DFT results

crystal & space group & theory & result \\
\hline
Ca₂Rh & I4/mcm, tetragonal & PBEsol & heat of formation -0.30 eV per atom \\
ordered InP₀.₄As₀.₆ & I4̄m2, tetragonal & GFN1-xTB (tight binding) & volume per atom 27.4 Å^3/atom \\
CsCdSb & P6₃/mmc, hexagonal & PBEsol & elastic stiffness coefficient c44 10.27 GPa; ν_H 0.241; polycrystalline longitudinal sound velocity 2.846 km/s; transverse sound velocity v_t of the polycrystalline aggregate 1.662 km/s; elastic Debye temperature θ_D 161.6 K \\
LiHfPdAl & F-43m & PBEsol & volume per atom 15.4 Å^3/atom \\